GGA-PBE gives O4 V1 W1 in I4̄m2, No. 119 a density of states within about 0.2 eV of the Fermi level of 0.503 states/eV per atom, a spin polarisation near the Fermi level of 75.81 % and a largest spin moment on one atom of 2.013 μB. TPSS predicts that a two-dimensional structure of Mo2 S6 W1 has an electron affinity of 4.3 eV.